Computed values

AgZn2GaSe4 (space group I-42m); r2SCANh, of the electrons alone, at long wavelengths; optical birefringence 0.010; refraction index 2.560